Calculated properties

When an O atom (in C3H9O5Si; bonded to O and C) of the adsorbed product of the step O-SiMe(OMe)2* + O3 → O-Si(OMe)2(OOOMe)* (earlier: SiMe(OMe)3 binds at O-H and loses OMe as MeOH) on α-cristobalite SiO₂(101) surface with 4.9 single silanol groups per nm² (coverage 0.61 per nm²) is calculated with r2SCAN on r2SCAN+rVV10 geometries (remark: the product may have lower forms), the Bader effective charge of oxygen in the ground state is -0.50 e.

We ran r2SCAN on HSE06 geometries on platinum on the gallium site in GaAs (gallium arsenide) (charge 0, spin 3/2, about Td symmetry, nucleus: Ga with 4 As at 2.45 Å, 6.94 Å from the atom with the most spin, mean of 12 alike) (remark: the ground state is unsure; the isotropic part lacks core polarization; in a test radical the isotropic part was over 25% off the all-electron value) and found that its gallium-69 contact hyperfine constant is -2.34 MHz and its dipolar hyperfine coupling T(⁶⁹Ga) (A∥ = A_iso + 2T) is 0.07 MHz.

We ran RPBE ΔSCF on r2SCAN+rVV10 geometries on a Cl atom (in Cl4W; bonded to W, and to Co of the surface; one of 2 alike) of reacted WCl6 (split into Cl4W (on Co) and 2 × Cl (on Co)) on adsorbate-free Co(0001) (coverage 1.19 per nm²) (remark: not checked against measurements; other products may be lower) and found that its Cl 2p3/2 BE shift (after adding the work function of the surface without adsorbates, reference: Cl attached to W in WCl₆ vapor) is -2.22 eV.

We ran r2SCAN + a Boltzmann size-effect model on tetragonal molybdenum monoboride ((111) top surface, current along [1-10], single crystal with fully diffuse surfaces) (remark: not checked against measurements; its bulk resistivity comes from a calculation that missed its lab check) and found that its resistivity of a 5 nm wide square wire at 295 K is 26.1 uOhm cm, its resistivity of a 10 nm wide square wire at 295 K is 19.1 uOhm cm and its resistivity of a 20 nm wide square wire at 295 K is 15.4 uOhm cm.